{"compound": "CaSb₂O₄", "space_group": "P4₂/mbc", "method": "HSE06", "calculated E_g (direct) [eV]": 3.61, "calculated electronic band gap E_g with SOC included [eV]": 3.58}
{"compound": "Sr₃SnF₂", "space_group": "Cmcm", "method": "HSE06", "calculated E_g (direct) [eV]": 1.47, "calculated electronic band gap E_g with SOC included [eV]": 1.40}
{"compound": "Sr₇Ru₂O₁₂", "space_group": "Pbam", "method": "r2SCAN", "calculated E_g (direct) [eV]": 1.59}
{"compound": "DyCuO2", "space_group": "P63/mmc", "method": "HSE06", "remark": "4f levels left out", "calculated E_g (direct) [eV]": 4.04, "calculated electronic band gap E_g with SOC included [eV]": 3.91}
{"compound": "Ti₂Ir₂SnS", "space_group": "I-42d", "method": "HSE06", "calculated E_g (direct) [eV]": 1.03}
{"compound": "CsAgThTe₃", "space_group": "Cmcm", "method": "HSE06", "calculated E_g (direct) [eV]": 1.98, "calculated electronic band gap E_g with SOC included [eV]": 1.74}
{"compound": "Mg₂TaN₃", "space_group": "C2/m", "method": "HSE06", "calculated E_g (direct) [eV]": 2.54, "calculated electronic band gap E_g with SOC included [eV]": 2.11}
{"compound": "LiLaNdSbO₆", "space_group": "P-1", "method": "HSE06", "remark": "4f levels left out", "calculated E_g (direct) [eV]": 6.25, "calculated electronic band gap E_g with SOC included [eV]": 5.98}
{"compound": "quartz-type gallium arsenate", "method": "HSE06", "calculated E_g (direct) [eV]": 5.49, "calculated electronic band gap E_g with SOC included [eV]": 5.42}
{"compound": "PtBr₂F₂", "space_group": "Pmna", "method": "HSE06", "calculated E_g (direct) [eV]": 2.01, "calculated electronic band gap E_g with SOC included [eV]": 1.70}
{"compound": "SeS (selenium monosulfide)", "space_group": "P3₂21", "method": "HSE06+D3", "calculated E_g (direct) [eV]": 2.66, "calculated electronic band gap E_g with SOC included [eV]": 2.23, "density [g/cm³]": 3.72, "energy above the convex hull of competing phases [meV per atom]": 54, "measured": "SeS (phase not stated): density = 3.056 g/cm³ (273 K)"}
{"compound": "CsB4O6", "space_group": "Pbam", "method": "r2SCAN", "calculated E_g (direct) [eV]": 3.83}
{"compound": "Zr₃GeO₇", "space_group": "C2/c", "method": "HSE06", "calculated E_g (direct) [eV]": 3.39, "calculated electronic band gap E_g with SOC included [eV]": 3.39}
{"compound": "ZrIBr₂", "space_group": "C2", "method": "r2SCAN+rVV10", "calculated E_g (direct) [eV]": 0.65}
{"compound": "Li₂CuPSe₄", "space_group": "I-4", "method": "r2SCAN", "calculated E_g (direct) [eV]": 1.61}
{"compound": "KBaZrNbO6", "space_group": "F-43m", "method": "HSE06", "calculated E_g (direct) [eV]": 3.72}
{"compound": "La₂WN₄", "space_group": "Aea2", "method": "HSE06", "calculated E_g (direct) [eV]": 1.85, "calculated electronic band gap E_g with SOC included [eV]": 1.53}
{"compound": "RbMo₃O₉", "space_group": "C2", "method": "HSE06", "calculated E_g (direct) [eV]": 2.50, "calculated electronic band gap E_g with SOC included [eV]": 2.47, "density [g/cm³]": 3.35, "energy above the convex hull of competing phases [meV per atom]": 69}
{"compound": "MgHg₂CdTe₄", "space_group": "I-42m", "method": "HSE06", "calculated E_g (direct) [eV]": 1.11, "calculated electronic band gap E_g with SOC included [eV]": 0.82}
{"compound": "Sr4Ca6(O2)(PO4)6", "space_group": "P-3", "method": "HSE06", "calculated E_g (direct) [eV]": 4.87, "calculated electronic band gap E_g with SOC included [eV]": 4.86}
{"compound": "GeTe (germanium telluride)", "space_group": "Pca2₁", "method": "HSE06", "calculated E_g (direct) [eV]": 0.68}
{"compound": "NaGdSi2N4", "space_group": "Pca21", "method": "HSE06", "calculated E_g (direct) [eV]": 4.36, "density [g/cm³]": 5.14, "energy above the convex hull of competing phases [meV per atom]": 42}
{"compound": "Sr₃Ta₂O₈", "space_group": "Pc", "method": "HSE06", "calculated E_g (direct) [eV]": 5.80, "density [g/cm³]": 6.22}
{"compound": "CaMgTe2", "space_group": "Pnma", "method": "HSE06", "calculated E_g (direct) [eV]": 2.42, "calculated electronic band gap E_g with SOC included [eV]": 2.16}